Ti2InN MAX phase, (10-10)-oriented surface, 13.2 Å thick film | HISS | workfunction: 3.7 eV
LaBiO2Se (P21/m), (010)-oriented surface, 6.1 Å thick film | r²SCAN | E_vac − E_CBM: 2.1 eV
Ga8N3As4Sb (P3m1) | GGA-PBEsol | density of states within about 0.4 eV of the Fermi energy: 0.136 states/eV per atom | arithmetic mean of the Voigt and Reuss shear moduli: 35.54 GPa | Hill Young's modulus E_H: 92.99 GPa | elastic modulus C11: 119.8 GPa | elastic modulus C12: 64.51 GPa | elastic modulus C13: 46.03 GPa
IrPS3Se (C2/m) | HISS+SOC | calculated minimum direct band gap: 3.095 eV
ordered Mg0.8Zn0.2Se (R3m), (11-20)-oriented surface, 8.3 Å thick film | HLE17 | ionization potential: 7.4 eV
CaMg4Ag2 (P42/mnm), neutral nitrogen at an interstitial site (N_i), 28-site supercell, all Δμ = 0 relative to the elemental phases | AM05 (remark: doubtful: it includes the strain energy of another functional's geometry) | formation enthalpy: -0.5 eV
Pd7InSb2 (I4/mmm) | GGA-PBEsol | E_form: -0.4 eV per atom
HgGa2Se2Te2 (C2), neutral vacant selenium site (Va_Se), 35-site supercell, all Δμ = 0 relative to the elemental phases | N12 (remark: doubtful: it includes the strain energy of another functional's geometry) | formation enthalpy: 2.1 eV
Mg3CdSn2O8 (Imm2), nitrogen on the oxygen site (N_O) (next to 1 Cd, 2 Mg and 1 Sn), sublattice concentration 1/16 | r²SCAN | substitution energy E_sub: 5.3 eV
Hf4InN3 (P63/mmc) | HSE | density of states within about 0.4 eV of the Fermi energy: 0.191 states/eV per atom
KGdTe4 (P4/nbm), (100)-oriented surface, 6.7 Å thick film | HSE | magnetization M: 1.2 μB/atom
Ba2CuGeSi2 (Fmmm), neutral vacant copper site (Va_Cu), simulation box of 24 atoms | r2SCAN+SOC | density of states within about 0.4 eV of the Fermi energy: 0.357 states/eV per atom
V8Co (I4/mmm), (110)-oriented surface, 6.2 Å thick film | r²SCAN | workfunction: 4.9 eV
CsLiMgS2 (C2/m), P substituting for S (5-fold site), 1 in 12 | evGW0@r2SCAN (remark: doubtful) | calculated maximum gap around the Fermi energy: 2.486 eV
CuInSnSe4 (Imma) | r²SCAN | mean atomic volume: 24 Å³/atom
Y2PtTe, slab model of the (11-20) surface, slab thickness of about 12 Å, indexed in the ordered cell, Pt atoms nearest the surface replaced with Ni | GGA-PBEsol | mean distance to the closest neighbouring atom: 2.792 angstrom | separation of the outermost nuclei along the surface normal: 10.74 angstrom | distance from a substituted site to the nearest host atom in the film: 2.617 angstrom
L12 Ni3Ge (Pm-3m), arsenic on the germanium site (As_Ge), 12.5% As substitution | HSE (remark: doubtful: the average over energy may be far from the value at the Fermi level itself, and can even change the other way) | density of states within about 0.4 eV of the Fermi energy: 0.333 states/eV per atom
Hf2Zr2SnS10 (C2/m), two-dimensional (2D) nanosheet, 1L | r2SCAN+D3(BJ) | ionization potential: 6.8 eV
Hf6GeAs2 (P31m), neutral germanium-on-arsenic antisite (Ge_As), simulation box of 27 atoms | GGA-PBEsol | density of states within about 0.4 eV of the Fermi energy: 0.367 states/eV per atom
NbV3Mo2Si4 (Amm2) | r²SCAN | E_form: -0.5 eV per atom
WSi2C3 (Imm2) | HSE | calculated VBM–CBM gap: 0.0 eV
zirconium monogermanide (Cmcm), neutral interstitial germanium (Ge_i), simulation box of 24 atoms | r²SCAN | density of states within about 0.4 eV of the Fermi energy: 0.362 states/eV per atom
V3B2 (P4/mbm), lanthanum on the vanadium site (La_V) (12-fold site), sublattice concentration 1/18 | GGA-PBEsol | lattice parameter a: 5.747 angstrom | lattice parameter c: 3.027 angstrom | average of the 12 shortest interatomic distances from the doping site: 2.604 angstrom | relative variation of the volume per atom: 3.957 %
Hf3ZrIn4N8 (I4mm) | PET-MAD-S 1.6 (machine-learned potential) | ΔH_mix relative to HfInN2 (P4/nmm) and ZrInN2 (P4/nmm): -2.048 meV per atom
ZrAuAl2 (P4/mmm), palladium on the gold site (Pd_Au), sublattice concentration 1/8 | r2SCAN+SOC (remark: doubtful: it includes the strain energy of another functional's geometry) | substitution energy E_sub: -0.2 eV
La5As4Bi (R-3m), neutral vacant lanthanum site (Va_La) (site 1 of 3), 40-site supercell, all Δμ = 0 relative to the elemental phases | SOGGA (remark: doubtful: it includes the strain energy of another functional's geometry) | formation enthalpy: 6.7 eV
YGaO3 (C2/c), chlorine on the oxygen site (Cl_O) (site 1 of 3), sublattice concentration 1/24 | GGA-PBEsol | total magnetic moment per cell: 1 μB | maximum site-projected spin moment: 0.068 μB
Rb2CdCl2Br2 (I4/mmm) | DFT-LDA | mean atomic volume: 31 Å³/atom
H3SBr (R3m), neutral vacant sulfur site (Va_S), 35-site supercell, all Δμ = 0 relative to the elemental phases | DFT-LDA (remark: doubtful: it includes the strain energy of another functional's geometry) | formation enthalpy: 1.6 eV
CoNi4Cu5 (C2/m), (100)-oriented surface, 6.2 Å thick film | GGA-PBEsol | density of states within about 0.2 eV of the Fermi energy: 1.102 states/eV per atom | spin polarisation near the Fermi level: -63.57 % | maximum site-projected spin moment: 1.766 μB
ScRh4Ga3 (R-3m), (10-10)-oriented surface, 5.0 Å thick film | GGA-PBEsol | E_surf: 2.0 J/m2
RbNaCdO2 (C2/c), (001)-oriented surface, 9.6 Å thick film | GGA-PBEsol | ionization potential: 3.5 eV